Simulation summary

Crystal  Space group  Functional  Remark  Alloy formation enthalpy from the Cmmm parent compounds SrMg2AsP and CaMg2AsP [meV atom⁻¹]
orthorhombic Mg4CaSrAs2P2  Cmmm, orthorhombic  r2SCAN50  doubtful: it includes the strain energy of another functional's geometry  1.376